Calculations on the (11-20) surface of InF3 (R-3c) (8.1 Å film) with GGA-PBEsol yield a surface energy per unit area of 0.71 J m-2.
Calculations on the (010) surface of Ge3Si6C (Cm) (5.6 Å film) with GGA-PBEsol yield an electron work function of 4.86 eV.
Calculations on Ge5SiN8 (F-43m) with HSE06@PBE yield a calculated maximum gap around the Fermi energy of 3.027 eV and a calculated HOMO-LUMO gap of 3.027 eV.
Calculations on Zn substituting for Co in fluorite-type CoSi2 (Fm-3m) (1 in 8) with GGA-PBEsol yield a DOS near EF (about ±0.4 eV) of 0.252 states/eV per atom.